DFT results

K2 Pt3 Te4 in Fmmm; r2SCAN+rVV10; net magnetization: 0.00 Bohr magnetons per atom
K2Cd(SeO4)2·2H2O in P-1; DFT (r2SCAN); net magnetization: 0.00 Bohr magnetons per atom
Gd1 Hg5 in P-62m; DFT (r2SCAN); net magnetization: 0.00 Bohr magnetons per atom
Rb3YO3 in C2/m; DFT (r2SCAN); net magnetization: 0.00 Bohr magnetons per atom
WPd3 in Pmmm; DFT (r2SCAN); net magnetization: 0.00 Bohr magnetons per atom
Mg7 O12 Sr1 Zn4 in P3m1; r2SCANh; net magnetization: 0.00 Bohr magnetons per atom
Li1 Mg1 Pd1 Sn1 in F-43m; DFT (r2SCAN); net magnetization: 0.00 Bohr magnetons per atom
Li1 O15 Ta6 in Pmc2_1; hybrid DFT (HSE06); net magnetization: 0.00 Bohr magnetons per atom
Cs2SnBi2 in C2/m; r2SCAN+rVV10; net magnetization: 0.00 Bohr magnetons per atom
Ge16 S48 Si15 Ti1 in P1; r2SCAN+D4; net magnetization: 0.00 Bohr magnetons per atom
Al16 Ca1 Ni7 O32 in Cm; r2SCAN+U (remark: the magnetic order is undecided); net magnetization: 0.00 Bohr magnetons per atom
SrLa7Ti8Sb8O48 in C2; r2SCANh (remark: the magnetic order is undecided); net magnetization: 0.01 Bohr magnetons per atom
Cs2PtC2H in Imm2; DFT (r2SCAN); net magnetization: 0.00 Bohr magnetons per atom
Ba3 Bi1 Sn4 in I4/mcm; r2SCAN+rVV10; net magnetization: 0.00 Bohr magnetons per atom
Cs1 Dy1 S2 in P6_3/mmc; r2SCAN+rVV10 (remark: 4f moments left out); net magnetization: 0.00 Bohr magnetons per atom
Ca47MnSn16O16 in I4/mmm; DFT (r2SCAN) (remark: the magnetic order is undecided); net magnetization: 0.06 Bohr magnetons per atom